DFT results

Calculations on the recoil ejection of Al from the surface of initially bare Al(111), then modified (added O: 14.5 per nm²) (kick along the outward normal to the Al atom, which has 9 Al-Al and 3 Al-O bonds to the surface and lies 0.72 Å below the highest atom, 0.83 nm² cell at 0 K, one trajectory after a recoil of 10.19 eV) with r²SCAN molecular dynamics yield an E<sub>⊥</sub>(Al) at t = 53.35 fs of 2.62 eV, an E<sub>⊥</sub>(Al) at t = 64.4 fs of 1.88 eV, an E<sub>⊥</sub>(Al) at t = 81 fs of 0.98 eV and an E<sub>⊥</sub>(Al) at t = 102 fs of 0.73 eV.